Computed values

formula; space group; case; theory; remark; result
reaction Al(N(CH3)2)2(iPr-amd)* → Al(N(CH3)2)(iPr-amd)* + N(CH3)2* on Al/Cu-terminated η2-CuAl(001) (axes b < c < a); -; iPr-amd: N,N'-diisopropylacetamidinate; harmonic transition-state theory on RPBE//rev-vdW-DF2; -; "log10 of the forward rate constant in s⁻¹ (200 °C) 8.3; log10 of the forward rate constant in s⁻¹ (300 °C) 9.1; log10 of the forward rate constant in s⁻¹ (400 °C) 9.6; log10 of the backward rate constant in s⁻¹ (300 °C, per site at unit coverages) 5.8; log10 of the reaction probability per collision from the gas (300 °C) -10.8"
Ni3Si; Pm-3m; interstitial Ar, another low site, Ar takes a site of Si and pushes that atom out, Ar next to 11 Ni and 2 Si, host Si/Ni displaced off the lattice sites, 0.51 Å from the nearest ideal Si site; r²SCAN; "not checked against measurements; the lowest interstitial has a host atom off its site, which may take a high barrier to reach; the small cell strains the interstitial, raising its energy"; "relative energy (above r2SCAN's most stable site, which has Ar next to 11 Ni and 1 Si, one Si atom moved from its own site to a site of Ni, host Ni displaced off the lattice sites; without zero-point energy) 0.08 eV"
the aqueous half-reaction [WO2F(OH)2(H2O)]⁻ + H⁺ + e⁻ ⇌ [WOF(OH)3]⁻ + H2O; -; -; ωB97M-V/C-PCM//B3LYP-D4 with no outer waters; the same calculation in ωB97M-V/SMD missed its lab check; standard reduction potential vs SHE -0.41 V
h-BN; -; Be-for-B substitution paired with N on the B site, at the measured lattice, charge 0, spin 1/2, about Cs symmetry, nucleus: N with 1 N at 1.34 Å, 1 B at 1.45 Å and 1 Be at 1.59 Å, 1.34 Å from the atom with the most spin; HSE06; -; "principal ¹⁴N hyperfine value (smallest in size) -6.92 MHz; principal ¹⁴N hyperfine value (middle in size) -7.45 MHz; principal ¹⁴N hyperfine value (largest in size) 22.9 MHz; core-polarization part of the isotropic ¹⁴N hyperfine coupling -8.91 MHz"
1L-Ga₂S₃ (α-In₂Se₃ type); -; at -4% biaxial strain, in a form with sixfold metals and the middle anion off-centre, on the polar form's lattice; r²SCAN; not checked against measurements; energy relative to the polar form 138.89 meV per 5-atom cell
subsurface interstitial N under the Si-terminated MnP-type RhSi(011) surface; -; b < a < c setting, least strongly bound N of an adlayer of 10.1 nm⁻² (8/cell), others kept on the surface, lowest-energy subsurface site ≤ 2.15 Å deep; r2SCAN+rVV10 on rescaled rev-vdW-DF2 geometries; "the same calculation in rev-vdW-DF2 missed its lab check on pure metals; a whole plane shifted sideways, so it may depend on the slab's size; in this small cell a structure with slid planes lies lower; reference state: metastable, as a structure with a displaced host atom lies over 1 eV lower"; energy relative to N on the surface 0.04 eV
Hf₀.₅Zr₀.₅O₂ in the polar orthorhombic Pca2_1 structure with N substituted on 3.12% and F on 3.12% of the anion sites; -; zero external stress, single Hf₁₆Zr₁₆O₆₀N₂F₂ SQS cell, concerted ferroelectric switching by O migration across the cation layers via Pbcm; r²SCAN; "the same calculation in r2SCAN+rVV10 missed its lab check; real films switch at far lower fields"; "intrinsic coercive field from the path's steepest slope (forward) 18.0 MV/cm; intrinsic coercive field from the path's steepest slope (backward) 17.5 MV/cm"
amorphous indium gallium oxide with an atomic In:Ga ratio of 1:1; -; "Ga atom (bonded to 4 O; 3.72 Å from the defect) at an O vacancy holding two H (charge 0; as two H on metals; the missing O was bonded to 2 In and 1 Ga; nearest metals Ga at 1.7 Å, In at 2.2 Å, In at 2.2 Å, In at 3.6 Å and Ga at 3.7 Å)"; LAK on r2SCAN geometries; "such values missed their lab check; a learned potential made the glass; the sign means little, as η is near 1"; quadrupole coupling C_Q of ⁷¹Ga 19.1 MHz
one P atom on free-standing monolayer 1H-WSe2 with two Se vacancies, one in each face and as close as they can be; -; -; HSE06-D3(BJ) on r2SCAN+rVV10 geometries; "r2SCAN+rVV10 missed the one such barrier measured; bonds of the sheet break open; only between two bound sites, not for getting free; leaving the opening costs more; partly strain, at r2SCAN+rVV10's lattice constant"; barrier to pass through the sheet from where it lands 1.23 eV
WO₃ in non-crystalline form; -; reaction W-O + NH3 → W-NH2 + H-O of one molecule with one W-O bond, for one representative 1.93 Å W–O bond, attacked W coordinated by 6 O, leaving O by 2 W, W–O–W angle 109°; r2SCAN on r2SCAN+rVV10 geometries; "barely checked against measurements; a learned potential made the glass; its cells are open ones, with large voids; probably about 0.2 eV too low, to judge by coupled cluster on molecules; the search is unsure in glasses with a metal; the attacked bond doesn't fully break"; "transition-state energy (relative to the free gas and the empty glass) 0.82 eV; activation barrier (from the molecule's lowest state beside the bond) 1.41 eV"
zinc-blende GaAs; F4̄3m; Tc-for-Ga substitution, net spin moment: 1 μB for charge +1, 0 μB for charge 0; r²SCAN; such values missed their lab check; emission width at 0 K (electron capture at charge +1) 0.09 eV
clean rhodium (111) surface; -; ordered monolayer of the alcohol C18H38O (R-OH → RO* + ½ H2, R = octadecyl); BEEF-vdW on rev-vdW-DF2 geometries; "not checked against measurements; a small difference, which magnifies errors"; "reaction energy per added molecule (on going from 4.02 to 4.60 per nm², negative if favourable) -0.2 eV; reaction energy per added molecule (on going from 4.60 to 5.36 per nm², negative if favourable) -1.6 eV"
adsorbed RuCl₂(CO)₃ on Al-terminated RuAl(100) carrying 22.3 pre-adsorbed Ru per nm²; -; surface cell area 1.07 nm²; rev-vdW-DF2; "the layer rearranges into a lower form than its reference; an adsorbed state may be short-lived; it may split as it lands; the layer has a lower arrangement that the search missed; the layer is metastable"; "shortest bond from adsorbate Ru to surface Ru 2.83 Å; shortest bond from adsorbate C to surface Ru 1.99 Å; shortest bond from adsorbate O to surface Ru 2.16 Å; shortest bond from adsorbate Cl to surface Ru 2.29 Å; longest Ru-C bond length within the adsorbate 1.95 Å; longest C-O bond length within the adsorbate 1.25 Å"
gas-phase oxidative addition Rh(hfac)(CO)₂ + CH₃OH → RhH(CH₃O)(hfac)(CO)₂; -; hfac: hexafluoroacetylacetonate; ωB97X-D3(BJ); a species has a lower, rearranged form; "O-H distance (broken bond, in the product) 2.54 Å; O-H Mayer bond order (broken bond, in the product) 0.00; Rh-O distance (new bond in the product) 1.96 Å; Rh-O Mayer bond order (new bond in the product) 0.78; Rh-H distance (new bond in the product) 1.53 Å; Rh-H Mayer bond order (new bond in the product) 0.91"
NiSi; Pnma; Os diffusing interstitially, c > a > b; RPBE on r2SCAN geometries; not checked against measurements; "migration barrier (along [010]) 2.97 eV; upper bound on the migration barrier (within the (001) plane) 3.43 eV; upper bound on the migration barrier (in all three dimensions) 3.43 eV; solution energy at the highest saddle (against bulk Os) 3.97 eV; energy of the true interstitial above the lowest form, where it takes a host atom's site 2.13 eV; migration barrier as a true interstitial, never resting on a host atom's site 1.79 eV"
H abstraction from adsorbed SiHOC(CF₃)(CHC(CF₃)(O)), giving SiOC(CF₃)(CHC(CF₃)(O))* + H*, on Cu(111); -; -; RPBE//rev-vdW-DF2; a lower path, on which other bonds change too, may exist; activation barrier from the adsorbed reactant 0.53 eV
interstitial H in non-crystalline In-Sn oxide of metal ratio In:Sn = 5:1; -; sample #3, 155 atoms; DD-PBE0 + transition-state theory with r2SCAN prefactors; "a learned potential made the glass; the activation energy is too high, to judge by measurements on In-Ga-Zn oxides"; "activation energy of the defect's diffusivity (charge +1, 100 to 400 °C) 1.38 eV; log10 of the diffusivity's Arrhenius prefactor in cm²/s (charge +1, 100 to 400 °C) -0.5"
interstitial Cl in non-crystalline Ga-Zn oxide of metal ratio Ga:Zn = 1:1; -; site where the -1 charge state is a chloride anion, Cl coordinated to three Zn atoms at 2.27, 2.59 and 2.73 Å, E_F at the conduction band edge, with respect to 1/2 Cl₂; HSE06 (relaxed in HSE06); "a learned potential made the glass; not checked against measurements; one site in one model; includes a lasting rearrangement of the glass"; formation energy (charge -1) -2.14 eV
beta-Ga2O3; C2/m; Si on Ga's site next to Zn on Ga's site, charge +1, at a 4-fold site of Ga, C1 symmetry; HSE06 at r2SCAN's lattice; -; mean distance from Si to 4 O neighbours (for the defect's Si) 1.647 Å
ML NbOF₂ (structure type: NbOI₂); -; concerted switching of the whole cell at fixed lattice vectors, s the path length through all atomic coordinates; r2SCAN+rVV10; not checked against measurements; "energy relative to the start at s = 0.12 Å 0.3 meV per 8-atom cell; energy relative to the start at s = 0.26 Å -3.9 meV per 8-atom cell; energy relative to the start at s = 0.35 Å -4.8 meV per 8-atom cell; energy relative to the start at s = 0.49 Å -5.7 meV per 8-atom cell; energy relative to the start at s = 0.61 Å 2.4 meV per 8-atom cell; energy relative to the start at s = 0.69 Å 0.1 meV per 8-atom cell"
the reaction COOH* → CO2* + H* on Al/Cu-terminated θ-CuAl2(101); -; -; optB88-vdW//rev-vdW-DF2; the same calculation in rev-vdW-DF2 missed its lab check; activation barrier from the adsorbed reactant 0.87 eV
α-cristobalite SiO₂(101) slab bearing 4.9 single silanols (≡Si-OH) per square nanometer of surface; -; "band of the Si-O stretch of OH bonded to Si (mixed with the bend of OH bonded to Si; the lower in wavenumber of 2 such; one mode per cell) at the reacting site after the step O-MoCl4* + BEt3 → O-MoEtCl3* + BEt2Cl (earlier: MoCl5 binds at O-H and loses Cl as HCl), cell area 1.6 nm²"; r2SCAN+rVV10; "such values missed their lab check in r2SCAN+rVV10; the product may have lower forms"; harmonic wavenumber 897 cm-1
gas-phase ligand exchange SiH(CH3)3 + Si(CH3)3(N(CH3)2) → SiH(CH3)2(N(CH3)2) + Si(CH3)4; -; -; ωB97M-V//ωB97X-D3(BJ); -; "Eckart tunneling factor at the highest transition state (100 °C) 1; Eckart tunneling factor at the highest transition state (200 °C) 1; Eckart tunneling factor at the highest transition state (300 °C) 1; Eckart tunneling factor at the highest transition state (400 °C) 1"
m-HfO₂; -; C-for-O substitution paired with a Nb-for-Hf substitution, charge 0, spin 1/2, on the O site with 4 Hf at a mean 2.20 Å, about C1 symmetry, nucleus: Nb with 6 O at 1.95 to 2.30 Å and 1 C at 2.00 Å, part of the defect, 2.0 Å from the atom with the most spin; HSE06; "transition-metal guests' couplings missed their lab check; this charge is never the stable one"; "principal ⁹³Nb hyperfine value (smallest in size) -24.3 MHz; principal ⁹³Nb hyperfine value (middle in size) -39.7 MHz; principal ⁹³Nb hyperfine value (largest in size) -43.7 MHz; core-polarization part of the isotropic ⁹³Nb hyperfine coupling 1.20 MHz"